Simulation summary

formula; system; theory; remark; decadic logarithm of the rate per available site in 1/s, from the gas phase over the barrier, at 1 Torr and 100 °C; decadic logarithm of the rate per available site in 1/s, from the gas phase over the barrier, at 1 Torr and 200 °C; decadic logarithm of the rate per available site in 1/s, from the gas phase over the barrier, at 1 Torr and 300 °C; decadic logarithm of the rate per available site in 1/s, from the gas phase over the barrier, at 1 Torr and 400 °C; log₁₀ of the first-order rate constant for reaction from the adsorbed state, in s⁻¹, at 100 °C; log₁₀ of the first-order rate constant for reaction from the adsorbed state, in s⁻¹, at 200 °C
Si(100)-(2×1), with one H on each dimer atom; reaction Si-H* + HfBr4 → Si-HfBr3* + HBr (ligand exchange on a hydrogen-ended surface), 1.18 nm² cell; transition-state theory on rev-vdW-DF2//r²SCAN+rVV10; "not checked against measurements; the products lie above the transition state"; -15.6; -12.0; -9.7; -8.0; -8.3; -3.7